First-principles data

Calculations on Mn4NiZn5 (space group Cmmm) (+3% biaxial strain in the (001) plane) with GGA-PBEsol yield a longest center-to-vertex distance in the Mn coordination polyhedron of 3.162 angstrom and an out-of-plane strain ε⊥ for the (001) orientation of -4.347 %.

With GGA-PBEsol, we obtain for MnFe₂Ni₃ (space group Pmmm, #47) (-0.75% equibiaxial strain in (100)) a longest center-to-vertex distance in the Mn coordination polyhedron of 2.468 angstrom and an out-of-plane strain ε⊥ for the (100) orientation of 0.402 %.

Calculations on Mn4Se3Te (space group Pmm2) (-3.6% uniaxial strain along [100]) with GGA-PBE yield a longest center-to-vertex distance in the Mn coordination polyhedron of 3.266 angstrom and a mean lateral strain ε_lat of 1.052 %.

With GGA-PBEsol, we obtain for Fe3CoMn3 (space group Cm) (-0.5% biaxial strain in the (100) plane) (remark: doubtful) a longest center-to-vertex distance in the Mn coordination polyhedron of 2.443 angstrom and an out-of-plane strain ε⊥ for the (100) orientation of 0.495 %.

Calculations on CdMnTe₂ (space group Cmmm, #65) (+2% equibiaxial strain in (100)) with GGA-PBE yield a longest center-to-vertex distance in the Mn coordination polyhedron of 3.056 angstrom and an out-of-plane strain ε⊥ for the (100) orientation of -1.694 %.

Calculations on manganese telluride (MnTe) (space group Cmcm, #63) ([010] axis strained uniaxially by -2%) with GGA-PBEsol yield a longest center-to-vertex distance in the Mn coordination polyhedron of 2.917 angstrom and a mean lateral strain ε_lat of 0.972 %.

Calculations on Rb2MnTe2 (space group Ibam) with GGA-PBEsol yield a longest center-to-vertex distance in the Mn coordination polyhedron of 2.719 angstrom.

Calculations on MnFeNi2 (space group Pmmm) (-3.6% biaxial strain in the (001) plane) with GGA-PBEsol yield a longest center-to-vertex distance in the Mn coordination polyhedron of 2.543 angstrom and an out-of-plane strain ε⊥ for the (001) orientation of 2.760 %.

Calculations on monoclinic MnSb₂S₄ (space group C2/m, #12) (+0.75% equibiaxial strain in (001)) with r²SCAN+rVV10 yield a longest center-to-vertex distance in the Mn coordination polyhedron of 2.642 angstrom and an out-of-plane strain ε⊥ for the (001) orientation of -0.925 %.

Calculations on MnVO₄ (space group Cmcm, #63) with LDA yield a longest center-to-vertex distance in the Mn coordination polyhedron of 1.906 angstrom.

Calculations on ordered MnS₀.₅Se₀.₅ (space group C222, #21) with GGA-PBE yield a longest center-to-vertex distance in the Mn coordination polyhedron of 2.508 angstrom.

With GGA-PBE, we obtain for CaMnTe₂ (space group C2/m, #12) ([010] axis strained uniaxially by -0.75%) a longest center-to-vertex distance in the Mn coordination polyhedron of 2.972 angstrom and a mean lateral strain ε_lat of 0.208 %.

Calculations on MnCoPtPd (space group Pmm2) with GGA-PBE yield a longest center-to-vertex distance in the Mn coordination polyhedron of 2.786 angstrom.

With GGA-PBEsol, we obtain for MnFe₇ (space group Cmmm, #65) (+0.5% equibiaxial strain in (010)) a longest center-to-vertex distance in the Mn coordination polyhedron of 2.418 angstrom and an out-of-plane strain ε⊥ for the (010) orientation of -0.405 %.

With GGA-PBE, we obtain for ZrTaMn (space group Imma, #74) (-3% equibiaxial strain in (010)) a longest center-to-vertex distance in the Mn coordination polyhedron of 3.270 angstrom and an out-of-plane strain ε⊥ for the (010) orientation of 2.977 %.